DFT results

formula & space group & case & theory & remark & log₁₀ of the permeability Φ (atoms m⁻¹ s⁻¹) at 100 °C & log₁₀ of the permeability Φ (atoms m⁻¹ s⁻¹) at 400 °C & log₁₀ of the permeability Φ (atoms m⁻¹ s⁻¹) at 800 °C \\
\hline
hafnium metal (Hf) & P6$_3$/mmc, #194 & diffusion of interstitial Cl, in the (001) plane, along the fastest direction, HCl and H$_2$ at 1 bar each, hypothetical dilute solid solution with no compound phases & PBEsol + harmonic transition-state theory on rescaled r2SCAN geometries and vibrations & not checked against measurements & -10.5 & 1.9 & 7.8 \\